PW91 predicts that Zr2Si3C3Sn2 (space group P3m1) (at the lattice parameters of Ge2Si3C3Sn2) has a density of states within about 0.2 eV of the Fermi level of 0.489 states/eV per atom.
DFT-HSE06 gives a 2D sheet of InS an ionization energy of 6.89 eV.
revTPSS predicts that YLuO3 (space group P3m1) has a hole mass (harmonic mean over directions) of 0.798 m_e.
DFT-PBEsol predicts that Be3In (space group P-6m2) (at the lattice parameters of Be3Al) has a lowest optical phonon at the zone centre (negative if imaginary) of 34.74 cm⁻¹.
MACE-MPA-0 (machine-learned potential) gives ordered Cd0.5Zn0.5Te (space group P-4m2) (-1.5% uniaxial deformation along [100]) an energy relative to the unstrained cell of 1.036 meV/atom and a uniaxial stress, positive in tension of -0.669 GPa.
DFT-r2SCAN gives PtCoAl4 (space group P4/mmm) a density of states within about 0.2 eV of the Fermi level of 0.434 states/eV per atom.
Measurements on SnO2 (P42/mnm) find a bulk modulus of 205 GPa. SevenNet-l3i5 (machine-learned potential) predicts that fluorite-type SnO2 (space group Fm-3m) has a bulk modulus of 186 GPa.
DFT-PBEsol predicts that Mn2IrCo (space group C2/m) (at 7.5 GPa) (remark: not the ground state) has a theoretical band gap of 0.00 eV.